Computed values

When cyclo[C(CHC)CHCHCHCH] adsorbed on Al/Ru-terminated RuAl(110) is calculated with rev-vdW-DF2, the nearest surface Ru distance from adsorbate C is 1.91 Å, the nearest surface Al distance from adsorbate C is 2.37 Å and the r_max(C–C), adsorbate-internal bonds is 1.49 Å.
When CHOH* on dmpd-precovered Ru(10-15) (1.2 dmpd/nm²) (1.69 nm² cell, dmpd: 2,4-dimethylpentadienyl) is calculated with rev-vdW-DF2, the nearest surface Ru distance from adsorbate C is 2.03 Å, the C–H bond distance in the adsorbate is 1.11 Å, the C–O bond distance in the adsorbate is 1.39 Å and the O–H bond distance in the adsorbate is 0.99 Å.